First-principles data

Mg2Zn2SSe3 (P3m1, no. 156) was studied in SCAN, where its formation energy equals -1.12 eV/atom.

Within PBEsol, Pt2Cu2AsPS4 (Cm, no. 8) is found to have a formation energy of -0.48 eV/atom.

Within PET-OMat-S (machine-learned potential), Pd3InSnSe2 (R-3m, no. 166) is found to have a formation energy of -0.45 eV/atom.

Within r²SCAN, Sc6AsPS4 (C2/m, no. 12) is found to have a formation energy of -2.01 eV/atom.

TiAuZnGa (Pmmm, no. 47) was studied in optB86b-vdW, where its formation energy equals -0.37 eV/atom.

CsIBr6 (R-3m, no. 166) was studied in r²SCAN+D3(BJ)-ATM, where its formation energy equals -0.76 eV/atom.

Within AM05, SrAgCuGe2 (I-4m2, no. 119) (remark: doubtful: it includes the strain energy of another functional's geometry) is found to have a formation energy of -0.35 eV/atom.

Ga2Al3As5 (Cm, no. 8) was studied in r²SCAN+D4, where its formation energy equals -0.54 eV/atom.